According to DFT (r2SCAN), YRbTe2O8 in C2/c has a nearest-neighbour Te–O distance of 1.84 Å, a nearest-neighbour Y–O distance of 2.19 Å and a nearest-neighbour Rb–O distance of 2.83 Å. At the r2SCAN+rVV10 level, NbNa2Br6 in R-3 shows a nearest-neighbour Nb–Br distance of 2.58 Å and a nearest-neighbour Na–Br distance of 2.91 Å. According to r2SCAN+rVV10, CdK2CsCl5 in Immm has a nearest-neighbour Cd–Cl distance of 2.54 Å, a nearest-neighbour K–Cl distance of 3.04 Å and a nearest-neighbour Cs–Cl distance of 3.71 Å. At the r2SCAN+rVV10 level, C16H12BrN in C2 shows a nearest-neighbour C–H distance of 1.08 Å, a nearest-neighbour C–N distance of 1.16 Å, a nearest-neighbour C–C distance of 1.38 Å and a nearest-neighbour C–Br distance of 1.90 Å.